Formula & Symmetry & Case & Method & Remark & Result \\
\hline
baddeleyite-type HfO$_{2}$ & - & gold interstitial defect, total magnetic moment 1 μB for q = 0 and 0 μB for q = -1 & HISS & one charge is never the lowest (negative U); the host also self-traps holes; such values missed their lab check & vertical emission energy for radiative capture of a hole by the defect in charge state -1 2.52 eV; vertical photoionisation energy for hole release from charge state 0 5.55 eV \\
α-quartz SiO2 & P3221 & Au on Si's site, net spin 2 μB at charge +1 and 1 μB at charge 0 & HISS & such values missed their lab check & vertical emission energy for radiative electron capture at charge state +1 6.58 eV; vertical photoionization energy for electron emission from charge state 0 8.80 eV; vertical emission energy for radiative capture of a hole by the defect in charge state 0 0.17 eV; vertical photoionisation energy for hole release from charge state +1 2.40 eV \\
alpha-Al$_{2}$O$_{3}$ & - & vacant aluminum site, total magnetization (μB): 2 for q = -1, 1 for q = -2, metastable minimum for q = -1 & DFT-HSE06 & such energies were too low in their lab check & vertical emission energy for radiative electron capture at charge state -1 5.17 eV; vertical photoionization energy for electron emission from charge state -2 7.56 eV; vertical emission energy for radiative capture of a hole by the defect in charge state -2 0.56 eV; vertical photoionisation energy for hole release from charge state -1 2.95 eV \\
4H-SiC & P6$_{3}$mc, #186 & vacant carbon site complexed with a boron atom occupying a silicon lattice site, at the h site of C and the k site of Si, spin moment 1 μB in charge state 0 and 0 μB in charge state -1 & HISS & such values missed their lab check & vertical emission energy for radiative electron capture at charge state 0 0.16 eV; vertical photoionization energy for electron emission from charge state -1 1.17 eV; vertical emission energy for radiative capture of a hole by the defect in charge state -1 2.51 eV; vertical photoionisation energy for hole release from charge state 0 3.52 eV \\
Si-I & - & silicon self-interstitial complexed with a substitutional tin impurity, total magnetization (μB): 1 for q = +1, 0 for q = 0, metastable minimum for q = +1 & HISS & one charge is never the lowest (negative U); it has rearranged away from the named sites; the pair isn't bound at some charges; such values missed their lab check & vertical emission energy for radiative electron capture at charge state +1 0.27 eV; vertical photoionization energy for electron emission from charge state 0 1.12 eV; vertical emission energy for radiative capture of a hole by the defect in charge state 0 0.30 eV; vertical photoionisation energy for hole release from charge state +1 1.15 eV \\
β-Si3N4 & P63/m & N on Si's site, net spin 1 μB at charge -4 and 0 μB at charge -5 & DD-r²SCAN & one charge is never the lowest (negative U); the same atoms are lower as another defect; an unsure charge correction; such values missed their lab check & vertical emission energy for radiative electron capture at charge state -4 0.19 eV; vertical photoionization energy for electron emission from charge state -5 3.19 eV; vertical emission energy for radiative capture of a hole by the defect in charge state -5 3.76 eV; vertical photoionisation energy for hole release from charge state -4 6.76 eV \\